formula; space group; method; long-wavelength refractive index; optical permittivity ε_opt; refractive index n (λ = 589 nm); long-wavelength birefringence; birefringence at a wavelength of 589 nm; direct absorption onset at α = 1 μm⁻¹ [eV]
tetragonal Ca₈P₅Br; I4̄; r2SCAN shifted to the HSE06 gap; 2.67; 7.13; 3.04; 0.030; 0.062; 2.59